We ran DD-PBE0 on HSE06 geometries on a substitutional sulfur atom in Si (charge +1, spin 1/2, about C3v symmetry, nucleus: Si with 3 Si at 2.35 Å and 1 S at 2.42 Å, 3.97 Å from the atom with the most spin) (remark: the isotropic part lacks core polarization) and found that its ²⁹Si a_iso is -18.0 MHz and its b(²⁹Si) (A∥ = a + 2b) is -10.2 MHz.